Computed values

Ba2InHfO6 (space group Fm-3m) by r2SCAN meta-GGA -> bare conduction-electron plasma energy Ep 2.13 eV, lowest plasmon excitation energy 1.43 eV, spectral width of the transmission window above the plasmon 4.73 eV, solar absorptance αs (opaque) 76 %, fraction of daylight transmitted by a 10-nm-thick film 96 %, mean ε2 over 800–2500 nm (interband only, no Drude term) 1.7
trigonal Ag2Al4Au9 (space group P-3m1, trigonal) by r2SCAN meta-GGA -> bare conduction-electron plasma energy Ep 6.57 eV, lowest bare plasma energy over all polarisations 5.41 eV, plasmonic figure of merit −ε′/ε″ at 633 nm 1.7, solar absorptance αs (opaque) 21 %, fraction of daylight transmitted by a 10-nm-thick film 33 %, hyperbolic bandwidth 0.00 eV
orthorhombic C2Hf4Ni (space group Cmcm, orthorhombic) by r2SCAN meta-GGA -> bare conduction-electron plasma energy Ep 3.28 eV, lowest bare plasma energy over all polarisations 1.74 eV, lowest plasmon excitation energy 19.33 eV, solar absorptance αs (opaque) 48 %, fraction of daylight transmitted by a 10-nm-thick film 32 %, hyperbolic bandwidth 0.00 eV
PrAgAl2 (space group R-3m) by r2SCAN meta-GGA -> bare conduction-electron plasma energy Ep 3.49 eV, lowest bare plasma energy over all polarisations 2.87 eV, lowest plasmon excitation energy 13.21 eV, solar absorptance αs (opaque) 42 %, fraction of daylight transmitted by a 10-nm-thick film 19 %, hyperbolic bandwidth 0.00 eV